a-TiO2, reaction Ti-O + H2O → Ti-OH + H-O of one molecule with one Ti-O bond, at one 1.88 Å bond picked for a low transition state, with the attacked Ti bonded to 5 O, and the leaving O to 3 Ti at angles of 101° and 127° to the bond, before the molecule comes by r2SCAN+rVV10 (remark: a learned potential made the glass) -> QTAIM charge of the attacked Ti center 2.29 e, net Bader charge on the departing O -1.16 e